Crystal, System, Theory, Remark, Isotropic C-13 hyperfine coupling of the atom with the most spin (charge state 0) [MHz]
C_Si + H near the 4H-SiC/SiO2 interface (polar faces), "1.4 Å from the SiO2/4H-SiC(000-1) C-face interface (interface 2), on the 4H-SiC side", HSE06, one site in one model; this method missed its lab check, 101.8